First-principles data

| Formula | System | Method | ε<sub>HOMO</sub> of the starting slab relative to the vacuum level [eV] | E<sub>LUMO</sub> − E<sub>vac</sub> of the slab before reaction [eV] | Change in the slab's outward dipole per supercell on going from the initial surface to the saddle point [e Å] |
|---|---|---|---|---|---|
| hydroxylated α-cristobalite SiO<sub>2</sub>(101) (single silanols, 4.9 OH/nm²) | reaction O-SiH(NMe2)2* + NH2 → O-SiH(NMe2)(NMeCH2)* + NH3 (hydrogen abstraction by a radical; following O-H* + SiH(NMe2)3 → O-SiH(NMe2)2* + HNMe2; the grafted Si is bonded to one O of the surface), computational cell spanning 1.63 nm^2 | r2SCAN+rVV10 | -5.45 | -1.02 | -0.07 |